With PBEsol, we obtain for a (110) film of InSb (about 9 Å thick, with As for the outermost Sb) an EA of 4.22 eV. Calculations on SnTiS4(110) surface (space group #74) (10.2 Å thick) with HSE06 yield a calculated direct band gap of 1.694 eV.